Crystal & Symmetry & Case & Method & Remark & Result \\
\hline
CoPt7Si2 & No. 139 & - & SOGGA & - & calculated band gap 0.00 eV \\
Fe3Ni5 & No. 123 & 3 GPa & GGA-PBEsol & - & volume 10.5 Å³/atom \\
HfTaF6 & Fm-3m & - & r2SCAN meta-GGA & doubtful: two programs disagree under PBEsol & mean distance to the nearest neighbour 2.038 Å \\
UIr6Ge6 & No. 191 & - & GGA-PBEsol & not the ground state; doubtful & density of states within about 0.4 eV of the Fermi level 0.713 states/eV per atom; largest spin moment on one atom 1.778 μB \\
C18H16N4O2 & No. 2 & - & DFT-LDA & doubtful & hole mass (harmonic mean over directions) 4.306 m_e \\
Li2SiTeO6 & R3 & - & r2SCAN meta-GGA & - & bulk modulus 100 GPa \\
C4H4GaI3N2 & No. 2 & - & r²SCAN+D3(BJ) & doubtful & hole mass (harmonic mean over directions) 2.147 m_e \\
IrCuAl2 & No. 67 & -2.4% uniaxial strain parallel to [010] & r²SCAN+D3(BJ) & - & density of states within about 0.2 eV of the Fermi level 0.079 states/eV per atom; energy relative to the unstrained cell 7.782 meV/atom; uniaxial stress, positive in tension -7.973 GPa \\